First-principles data

| Compound | System | Theory | Remark | Result |
|---|---|---|---|---|
| (100)-oriented anatase TiO<sub>2</sub>/HfO<sub>2</sub> superlattice | 2 and 2 cation planes in turn, stress-free, space group Pmna, the ideal anatase cell's axes | DFT (LDA) | the same calculation in PBEsol on the r2SCAN+rVV10 structure missed its lab check; functionals give different space groups | high-frequency dielectric constant along a 5.45; optical dielectric constant along the b axis 5.28; optical dielectric constant along the c axis 5.10 |
| CdTe | point defect Au<sub>Cd</sub>, charge -1, atom: Cd with 4 Te at 2.80 to 2.86 Å, 4.6 Å from the defect | PBEsol ΔSCF on r2SCAN geometries | such values missed their lab check, which had only other elements | E<sub>B</sub>(Cd 3d) − E<sub>B</sub>(Cd 3d, perfect crystal) -0.30 eV |